Computed values

Calculations on *H₂O + *F → *HF + *OH on Mo(111) with rev-vdW-DF2 (remark: not checked against measurements) yield a ΔE of reaction with adsorbates at infinite separation of 0.45 eV.
Calculations on the reaction RuO(dmbd)* → Ru(dmbd)* + O* on Ru(0001) (dmbd: 2,3-dimethylbutadiene) with rev-vdW-DF2 (remark: this method puts whole depositions too far uphill) yield a ΔE of reaction with adsorbates at infinite separation of -0.60 eV.
Calculations on the reaction Al(C2H5)(Cp)* → Al(Cp)* + C2H5* on Al-terminated θ-CuAl2(001) with RPBE//rev-vdW-DF2 (remark: this method puts whole depositions too far uphill; a bond is so stretched that an adsorbate may be little more than its pieces) yield a ΔE of reaction with adsorbates at infinite separation of -0.45 eV.
Calculations on the etch step (*Ge)2(*GeH)SiH + H2O2(g) → (*Ge)2SiH(OH) + *GeH(OH) (H2O2 breaking the Si-Ge dimer bond; Ge in place of three of the site's Si neighbours) on Si(100)-(2×1) passivated with one H per dimer atom (two per dimer) (1.18 nm² surface cell) with HSE06-D3(BJ)//r²SCAN+rVV10 (remark: not checked against measurements) yield a reaction energy relative to the separated reactants of -4.50 eV.
With RPBE//rev-vdW-DF2, we obtain for the bond scission of adsorbed CH₃C(CH₃)NC(CH₃)NC(CH₂)CH₂ that gives CH₃C(CH₂)NC(CH₃)NC(CH₂)CH₂* and H* on copper (111) (remark: not checked against measurements) a ΔE of reaction with adsorbates at infinite separation of 0.55 eV.
Calculations on the reaction Co(PF3)3* → Co(PF3)2* + PF3* on Co/Si-terminated CoSi(100) with RPBE//rev-vdW-DF2 (remark: this method puts whole depositions too far uphill; a bond is so stretched that an adsorbate may be little more than its pieces) yield a ΔE of reaction with adsorbates at infinite separation of -1.40 eV.
Calculations on the reaction TaH2(Cp)* → TaH(Cp)* + H* on N-terminated ε-TaN(10-11) with optB88-vdW//rev-vdW-DF2 (remark: this method puts whole depositions too far uphill) yield a ΔE of reaction with adsorbates at infinite separation of -0.02 eV.
With ωB97M-V//r²SCAN+rVV10, we obtain for the reaction [C6H5N]H* + HfCl4 → [C6H5N]HfCl3* + HCl at a full inhibitor layer of aniline (bound by aniline → C6H6N* + H*; 1.4 per nm²), less one molecule per cell, on dehydrated surface of amorphous SiO₂ bearing strained, exposed Si centers and 1.4 free OH groups per square nanometer (1.45 nm² supercell) (remark: not checked against measurements; one patch of a glass that a learned potential made; the slab has a lower form) a reaction energy before product desorption, relative to the separated reactants of -0.13 eV and an overall reaction energy, separated reactants to separated products of 0.27 eV.
Calculations on the reaction O-H* + MoCl5 → O-MoCl4* + HCl on TiN(111) capped by 1 ML O in the next-layer N positions, with one in three O bearing H (0.93 nm² supercell) with rev-vdW-DF2//r²SCAN+rVV10 (remark: not checked against measurements) yield a reaction energy before product desorption, relative to the separated reactants of -0.79 eV, an overall reaction energy, separated reactants to separated products of -0.74 eV and a desorption energy of the gaseous by-product of 0.05 eV.
Calculations on the reaction AlH(CH3)* → Al(CH3)* + H* on Al/Ir-terminated IrAl(110) with RPBE//rev-vdW-DF2 (remark: this method puts whole depositions too far uphill; a bond is so stretched that an adsorbate may be little more than its pieces) yield a ΔE of reaction with adsorbates at infinite separation of -0.07 eV.
With RPBE//rev-vdW-DF2, we obtain for the reaction Rh(cod)(Cp)* + O* → Rh(Cp)* + cyclo[CH(O)CH2CH2CHCHCH2CH2CH]* on Rh(111) (cod: 1,5-cyclooctadiene) (remark: this method puts whole depositions too far uphill) a ΔE of reaction with adsorbates at infinite separation of 0.09 eV.
With r²SCAN+rVV10, we obtain for the reaction SiH3(g) + Cl* → SiH3Cl(g) (abstraction by a radical) at a surface Ge atom on Cl/Ge(111) (1.25 nm² surface cell) (remark: not checked against measurements; its electronic state is in doubt) a reaction energy ΔE, separated reactants → adsorbed products (before desorption) of -1.36 eV and a desorption energy of the gaseous product of 0.31 eV.